Calculated properties

| crystal | space group | theory | result |
|---|---|---|---|
| K3Sc3US8 | R-3m | r2SCAN+rVV10 | calculated minimum direct energy gap 0.89 eV; calculated energy gap including spin-orbit interaction 0.72 eV |
| CsRb3K2I6 | C2/m | r2SCAN+rVV10 | effective mass of electrons 0.35 mₑ |
| Ti2NiIr9 | P4/mmm | DFT-r2SCAN | ρλ product along the least favorable axis 14.0 ×10⁻¹⁶ Ω m² |
| MgPtIrO6 | P-31c | DFT-r2SCAN | conduction-band effective mass parallel to the ab plane 6.8 mₑ; conduction-band effective mass along c 5.6 mₑ |
| CuTeSe2 | Cm | r2SCAN+rVV10 | mean imaginary part of the interband dielectric function from 800 to 2500 nm 12 |
| CsV2AsO8 | P-3 | DFT-r2SCAN | energy separation between the two highest valence bands 0.00 eV |
| C6H12N2O8 | P21/c | r2SCAN+SOC | r2SCAN band gap with spin-orbit coupling 4.25 eV |
| Cs3ErSc2Te6 | C2/m | r2SCAN+rVV10 | energy separation between the two highest valence bands 0.00 eV |
| Mg2Pd2Pt3 | C2/m | DFT-r2SCAN | Pd quadrupolar coupling constant CQ (absolute value) 64.3 MHz; highest-frequency Pd NQR line 19.2 MHz |
| MgAu6Ga | P4/mmm | DFT-r2SCAN | unscreened Drude plasma frequency ħω_p 7.22 eV; minimum unscreened plasma energy over polarizations 7.15 eV; Q_LSP (−ε′/ε″) at 633 nm 0.88; solar absorptivity of the opaque material 25 %; light transmittance τv of a 10 nm layer 36 %; spectral width of the hyperbolic regime 0.00 eV |
| Fe5Rh2Pt | I4/mmm | DFT-r2SCAN | DOS at EF with SOC 0.75 per eV per atom; E_coh (SOC) 5.03 eV/atom |
| NbSe2Cl2 | P-1 | r2SCAN+rVV10 | Nb 4d orbital occupancy per atom 3.9; Se 4p orbital occupancy per atom 4.0; occupied Se 4p band center relative to the valence band maximum -3.57 eV; Cl 3p orbital occupancy per atom 5.4; occupied Cl 3p band center relative to the valence band maximum -3.69 eV |